First-principles data

At the PBE+U level, W2Fe4O9 (P-3c1) shows a net magnetic moment μ of 0.9 μB/atom. According to DFT-r2SCAN, ordered In0.25Ga0.25Sc0.5N (P3m1) (at the lattice parameters of InGaAl2N4) has a lowest optical phonon frequency at Γ (imaginary shown as negative) of 39.64 1/cm. According to LAK, Sn2NbTiO6 (I4mm) has an electronic density of states near the Fermi level (within about 0.2 eV) of 0.212 states/eV per atom. According to DFT-PBE, AlBP2 (P-4m2) has a Hill shear modulus of 75.73 GPa, a polycrystalline Young's modulus (Hill) of 184.7 GPa, an elastic stiffness constant C11 of 216.1 GPa, an elastic stiffness constant C12 of 29.19 GPa and an elastic stiffness constant C13 of 68.52 GPa. At the DFT-r2SCAN level, Pd2Ge (P63/mmc) shows an electronic density of states near the Fermi level (within about 0.2 eV) of 0.484 states/eV per atom. According to mBJ, 2H delafossite copper indium oxide (uniaxially strained by +3% along [0001], zero transverse strain) (remark: doubtful) has a hole effective mass (harmonic mean over directions) of 3.735 mₑ. At the BLYP level, Ba2HgB2O6 (R-3m) shows a m_e* of 0.41 mₑ. At the SevenNet-l3i5 (machine-learned potential) level, Mn2GaB2 (Cmmm) shows a cell volume per atom of 9 Å^3/atom. At the MACE-MPA-0 (machine-learned potential) level, VSe4 (C2/c) (remark: doubtful: it includes the strain energy of another functional's geometry) shows a heat of formation of -0.4 eV/atom. According to DFT-PBE, Co2FeCd (Fm-3m) (at the lattice parameters of Co2FeAl) has an electronic density of states near the Fermi level (within about 0.2 eV) of 0.738 states/eV per atom, an average Fermi velocity of 2.801 10⁵ m/s, a spin polarization near E_F of -48.56 %, a Hill shear modulus of 69.53 GPa, a polycrystalline Young's modulus (Hill) of 192.8 GPa and an elastic stiffness constant C11 of 312.2 GPa. At the DFT-PBEsol level, Ti12In2TlSn (P-6m2) (+2.25% uniaxial strain along [0001]) shows a calculated energy band gap of 0.0 eV. At the SCAN level, Sr3Hf2ZrO9 (P4/mmm) shows a m_e* of 0.53 mₑ. At the DFT-PBE level, WVO4 (Pmma) (FM state) shows an a-axis length of 5.810 Å, a unit cell dimension b of 3.942 Å, a c lattice constant of 9.155 Å, a mass per unit volume of 4.732 g/cm³ and an average nearest-neighbor distance of 1.871 Å. According to DFT (LDA), Pb2SrCl6 (I4/mmm) has a m_e* of 0.77 mₑ. At the DFT-PBEsol level, Sr2SeSO2 (Cc) (under biaxial strain of +3% in the (001) plane, other dimensions fixed) (remark: doubtful) shows a hole effective mass (harmonic mean over directions) of 1.583 mₑ. According to DFT-PBEsol, RhCoAl2 (P4/mmm) has a net magnetic moment μ of 0.0 μB/atom.